First-principles data

Formula	Space group	System	Functional	Theoretical E_gap [eV]	measured
orthorhombic BaRh2GeAs	Fmm2	-	HISS	0.00	-
cubic TiRu3	Pm-3m	-	PBEsol+DMFT	0.00	-
orthorhombic InS	Pnnm	+1% biaxial strain in the (100) plane	r2SCAN+rVV10	1.30	unstrained InS (β, orthorhombic, Pnnm): band gap = 2.07 eV (indirect)
trigonal Ti3TaGa2N2	P3m1	-	LDA	0.00	-
orthorhombic BaScAgS2Se	Cmcm	-	HSE06	1.96	-
cubic Mg3Al	Fm-3m	-	AM05	0.00	-
K2NiF4-type Ba2SnO4	-	-	PBEsol	2.79	-
C2ClNO	P-1	at 6 GPa	SCAN+rVV10	2.85	-
trigonal ordered Cs0.5Na2.5Bi	P3m1	-	TASK	1.10	-
Bi3S3O2	I4/mmm	-3% uniaxial strain along [100]	HSE06+D3(BJ)	0.36	-
Na2BF5	I41/amd	-	GW (G0W0@r2SCAN)	11.34	-
MgCdSeTe	Cc	-	r2SCAN+D4	2.01	-